Computed values

| Formula | Space group | Case | Theory | Remark | Result |
|---|---|---|---|---|---|
| Sr3MgP | Pm-3m | neutral Sr vacancy, 40-atom cell | optB88-vdW | - | electronic DOS in a window of about ±0.4 eV centered on the Fermi energy 0.803 states/eV per atom |
| tetragonal Ni3CuAl2 | P4/mmm, #123 | neutral Ni on the Cu site, 24-atom cell | DFT-PBEsol | doubtful: the average over energy may be far from the value at the Fermi level itself, and can even change the other way | electronic DOS in a window of about ±0.4 eV centered on the Fermi energy 0.571 states/eV per atom |
| monoclinic Ta5WCN5 | Pm, #6 | neutral Ta vacancy (site 5 of 5), 24-atom cell | WC | - | electronic DOS in a window of about ±0.4 eV centered on the Fermi energy 0.245 states/eV per atom |
| monoclinic La6CuSe5 | C2/m, #12 | - | DFT-HSE06 | - | electronic DOS in a window of about ±0.4 eV centered on the Fermi energy 0.476 states/eV per atom |
| Sn3Ge7Si2 | C2 | neutral Ge-on-Si antisite, 36-atom cell | DFT-PBEsol | - | electronic DOS in a window of about ±0.4 eV centered on the Fermi energy 0.092 states/eV per atom |
| orthorhombic Nb4AlC2 | Cmcm, #63 | Ga atom occupying an Al lattice site, 1 in 4 | r2SCAN+D3(BJ)-ATM+SOC | - | electronic DOS in a window of about ±0.4 eV centered on the Fermi energy 0.401 states/eV per atom |
| Zr4AuAs | P4/mcc | - | OFR2 | - | electronic DOS in a window of about ±0.4 eV centered on the Fermi energy 0.805 states/eV per atom |
| monoclinic ScGe | P21/m, #11 | - | WC | - | electronic DOS in a window of about ±0.4 eV centered on the Fermi energy 0.526 states/eV per atom |
| PtAuAgZn | P4mm | Ni substituting for Pt, 1 in 8 | r2SCAN+rVV10 | - | electronic DOS in a window of about ±0.4 eV centered on the Fermi energy 0.285 states/eV per atom |
| trigonal MoPd2Au2 | P-3m1, #164 | neutral interstitial O, 35-atom cell | DFT-HSE06 | - | electronic DOS in a window of about ±0.4 eV centered on the Fermi energy 0.519 states/eV per atom |
| tetragonal Sc2CrIr5B2 | P4/mbm, #127 | - | DFT-PBEsol | - | electronic DOS in a window of about ±0.4 eV centered on the Fermi energy 0.506 states/eV per atom; spin polarization ratio near the Fermi energy 59.77 %; largest single-site spin moment (m_max) 2.299 μ_B |
| orthorhombic Nb3MoN4 | Amm2, #38 | C atom occupying a N lattice site (next to 1 Mo and 5 Nb), 25% C | DFT-r2SCAN | - | electronic DOS in a window of about ±0.4 eV centered on the Fermi energy 0.145 states/eV per atom |
| Ni4CuIn | F-43m | - | DFT (LDA) | not the ground state; doubtful | electronic DOS in a window of about ±0.4 eV centered on the Fermi energy 0.993 states/eV per atom |
| tetragonal MnFeCo2Ni4 | P-4m2, #115 | - | DFT-r2SCAN | - | electronic DOS in a window of about ±0.4 eV centered on the Fermi energy 0.695 states/eV per atom; spin polarization ratio near the Fermi energy -54.21 %; largest single-site spin moment (m_max) 3.547 μ_B |
| trigonal PdNiCuIn2 | P3m1, #156 | - | MS0 | - | electronic DOS in a window of about ±0.4 eV centered on the Fermi energy 0.481 states/eV per atom |
| trigonal TiMo3C2N2 | P3m1, #156 | - | DFT-HSE06 | - | electronic DOS in a window of about ±0.4 eV centered on the Fermi energy 0.243 states/eV per atom; spin polarization ratio near the Fermi energy -9.39 %; largest single-site spin moment (m_max) 0.504 μ_B |
| orthorhombic Mg5ZrTa3 | Imm2, #44 | - | r2SCAN+rVV10 | - | electronic DOS in a window of about ±0.4 eV centered on the Fermi energy 0.537 states/eV per atom |
| tetragonal BaPt2P2 | I4/mmm, #139 | neutral Ba vacancy, 25-atom cell | r2SCAN+SOC | - | electronic DOS in a window of about ±0.4 eV centered on the Fermi energy 0.305 states/eV per atom |
| cubic Pt7Ge | Fm-3m, #225 | neutral Pt vacancy (next to 2 Ge and 10 Pt), 32-atom cell | DFT-r2SCAN | - | electronic DOS in a window of about ±0.4 eV centered on the Fermi energy 0.878 states/eV per atom |
| cubic Ti4Cu3O12 | Im-3, #204 | Hf atom occupying a Ti lattice site, 1 in 8 | DFT-PBEsol | - | electronic DOS in a window of about ±0.4 eV centered on the Fermi energy 0.298 states/eV per atom |
| D03 Fe3Si | - | Ti atom occupying a Fe lattice site (next to 4 Fe and 4 Si), 1 in 24 | DFT-PBEsol | - | electronic DOS in a window of about ±0.4 eV centered on the Fermi energy 0.823 states/eV per atom; spin polarization ratio near the Fermi energy 15.03 %; total spin magnetic moment of the cell 35.7 μ_B; largest single-site spin moment (m_max) 2.502 μ_B |
| cubic InAu3 | Fm-3m, #225 | - | DFT-r2SCAN | - | electronic DOS in a window of about ±0.4 eV centered on the Fermi energy 0.273 states/eV per atom |
| In3Ti2SnO6 | C2/m | - | DFT-PBEsol | - | electronic DOS in a window of about ±0.4 eV centered on the Fermi energy 0.389 states/eV per atom; spin polarization ratio near the Fermi energy 13.02 %; Voigt–Reuss–Hill shear modulus 55.28 GPa; VRH Young's modulus 144.9 GPa; largest normal-mode wavenumber at the simulation cell's Brillouin-zone center 572.9 cm⁻¹; largest single-site spin moment (m_max) 0.425 μ_B |
| hexagonal TaWV2S8 | P-6m2, #187 | N atom occupying a S lattice site (site 4 of 4), 1 in 24 | HSE06+D3(BJ) | doubtful: the run may have ended in a false, metastable or unconverged electronic or spin state | electronic DOS in a window of about ±0.4 eV centered on the Fermi energy 0.177 states/eV per atom; spin polarization ratio near the Fermi energy 0.34 %; total spin magnetic moment of the cell 6.367 μ_B |
| triclinic Sc5O2 | P-1, #2 | vanadium atom occupying a Sc lattice site (site 3 of 3), 1 in 20 | DFT-r2SCAN | - | electronic DOS in a window of about ±0.4 eV centered on the Fermi energy 0.915 states/eV per atom |
| Hf3Zr4CN6 | P1 | neutral Zr vacancy (site 2 of 4), 28-atom cell | HSE12s+SOC | - | electronic DOS in a window of about ±0.4 eV centered on the Fermi energy 0.218 states/eV per atom |
| monoclinic ZrTiSe4 | P2/m, #10 | Hf atom occupying a Zr lattice site, 1 in 4 | rVV10 | - | electronic DOS in a window of about ±0.4 eV centered on the Fermi energy 0.306 states/eV per atom |
| infinite-layer SrCuO2 | P4/mmm | Si substituting for Cu, 1 in 8 | r2SCAN+SOC | - | electronic DOS in a window of about ±0.4 eV centered on the Fermi energy 0.245 states/eV per atom |
| Cu3NiO4 | Fmmm | - | r2SCAN-L | - | electronic DOS in a window of about ±0.4 eV centered on the Fermi energy 0.385 states/eV per atom; spin polarization ratio near the Fermi energy 2.05 %; largest single-site spin moment (m_max) 0.540 μ_B |
| trigonal Hf3TaS7Se | P3m1, #156 | neutral Hf vacancy (site 3 of 3), 36-atom cell | r2SCAN+D3(BJ) | - | electronic DOS in a window of about ±0.4 eV centered on the Fermi energy 0.291 states/eV per atom |
| trigonal Mg6IrBi2 | P31m, #157 | - | DFT-PBEsol | - | electronic DOS in a window of about ±0.4 eV centered on the Fermi energy 0.368 states/eV per atom |
| tetragonal Nb4O5 | P42/nmc, #137 | Lu atom occupying a Nb lattice site, 1 in 16 | DFT-PBEsol | - | electronic DOS in a window of about ±0.4 eV centered on the Fermi energy 0.326 states/eV per atom |